compound & symmetry & system & method & result \\
\hline
Ag1 Al2 Li1 Se4 & I-4 & keeping the LiAgGa₂Se₄ lattice & MACE-MPA-0 (machine-learned potential) & polycrystalline shear modulus in the Voigt-Reuss-Hill approximation 17.52 GPa; Young's modulus (Voigt–Reuss–Hill average) 45.67 GPa; elastic constant C11 54.38 GPa; elastic constant C12 28.46 GPa; elastic constant C13 32.49 GPa; elastic constant C33 52.44 GPa \\
LiMg2AlSe4 & I-4 & - & DFT-r2SCAN & polycrystalline shear modulus in the Voigt-Reuss-Hill approximation 19.16 GPa; Young's modulus (Voigt–Reuss–Hill average) 50.44 GPa; elastic constant C11 61.54 GPa; elastic constant C12 39.20 GPa; elastic constant C13 37.42 GPa \\
Bi1 O2 Sr2 Te3 Y1 & Cm & - & SevenNet-l3i5 (machine-learned potential) & polycrystalline shear modulus in the Voigt-Reuss-Hill approximation 15.69 GPa; Young's modulus (Voigt–Reuss–Hill average) 40.52 GPa; Poisson's ratio (Voigt–Reuss–Hill average) 0.291; longitudinal sound speed in the polycrystalline material 3.046 km/s; isotropic aggregate VS 1.653 km/s; Debye temperature from elastic wave velocities 179.7 K \\
Cr2TaMoC4 & P2/m & - & MACE-MPA-0 (machine-learned potential) & polycrystalline shear modulus in the Voigt-Reuss-Hill approximation 134.2 GPa; Young's modulus (Voigt–Reuss–Hill average) 347.7 GPa; Poisson's ratio (Voigt–Reuss–Hill average) 0.296; longitudinal sound speed in the polycrystalline material 7.040 km/s; isotropic aggregate VS 3.792 km/s; Debye temperature from elastic wave velocities 594.2 K \\
triiodoborane (BI₃) & P6₃/m & at a pressure of 8 GPa & rev-vdW-DF2 & polycrystalline shear modulus in the Voigt-Reuss-Hill approximation 25.22 GPa; Young's modulus (Voigt–Reuss–Hill average) 64.44 GPa; elastic constant C11 97.95 GPa; elastic constant C12 29.98 GPa; elastic constant C13 26.41 GPa \\
Al8 Cu2 W1 & C2/m & - & PET-MAD-S 1.6 (machine-learned potential) & polycrystalline shear modulus in the Voigt-Reuss-Hill approximation 51.19 GPa; Young's modulus (Voigt–Reuss–Hill average) 133.2 GPa; Poisson's ratio (Voigt–Reuss–Hill average) 0.301; longitudinal sound speed in the polycrystalline material 5.750 km/s; isotropic aggregate VS 3.068 km/s; Debye temperature from elastic wave velocities 417.3 K \\
OsCoSn4 & I422 & - & PET-OMat-S (machine-learned potential) & polycrystalline shear modulus in the Voigt-Reuss-Hill approximation 51.64 GPa; Young's modulus (Voigt–Reuss–Hill average) 135.1 GPa; elastic constant C11 195.5 GPa; elastic constant C12 64.11 GPa; elastic constant C13 90.84 GPa; elastic constant C33 175.3 GPa \\
ordered Sn₀.₅Si₆.₅Pb & P-42m & - & DFT-PBEsol & polycrystalline shear modulus in the Voigt-Reuss-Hill approximation 44.70 GPa; Young's modulus (Voigt–Reuss–Hill average) 112.0 GPa; elastic constant C11 120.0 GPa; elastic constant C12 53.62 GPa; elastic constant C13 53.35 GPa; elastic constant C33 120.9 GPa \\
Mg2Mn2S3Te & R3m & - & DFT-PBEsol & polycrystalline shear modulus in the Voigt-Reuss-Hill approximation 14.39 GPa; Young's modulus (Voigt–Reuss–Hill average) 39.67 GPa; elastic constant C11 82.55 GPa; elastic constant C12 46.43 GPa; elastic constant C13 37.57 GPa; elastic constant C33 80.46 GPa \\
Ag3 Au1 La2 & Pmm2 & - & SevenNet-0 (machine-learned potential) & polycrystalline shear modulus in the Voigt-Reuss-Hill approximation 16.53 GPa; Young's modulus (Voigt–Reuss–Hill average) 45.45 GPa; Poisson's ratio (Voigt–Reuss–Hill average) 0.375; longitudinal sound speed in the polycrystalline material 3.062 km/s; isotropic aggregate VS 1.368 km/s; Debye temperature from elastic wave velocities 157.1 K \\
Rb2LiAlH6 & Fm-3m & - & MACE-MPA-0 (machine-learned potential) & polycrystalline shear modulus in the Voigt-Reuss-Hill approximation 11.57 GPa; Young's modulus (Voigt–Reuss–Hill average) 30.87 GPa; Poisson's ratio (Voigt–Reuss–Hill average) 0.334; longitudinal sound speed in the polycrystalline material 4.205 km/s; isotropic aggregate VS 2.101 km/s; Debye temperature from elastic wave velocities 295.8 K \\
Br1 O6 Rh1 Sr1 & P312 & - & SevenNet-0+D3(BJ) (machine-learned potential) & polycrystalline shear modulus in the Voigt-Reuss-Hill approximation 32.65 GPa; Young's modulus (Voigt–Reuss–Hill average) 86.16 GPa; elastic constant C11 161.6 GPa; elastic constant C12 87.59 GPa; elastic constant C13 48.88 GPa; elastic constant C33 83.64 GPa \\